Computed values

When Mg<sub>5</sub>Ga<sub>2</sub>O<sub>8</sub> (Immm, no. 71) is calculated with HSE06, the volume is 10 Å³/atom.

When InGaTe<sub>2</sub> (Pnnm, no. 58) is calculated with HSE06, the volume is 36 Å³/atom.